* Na2Se [#62]: HSE06 theoretical direct band gap 2.66 eV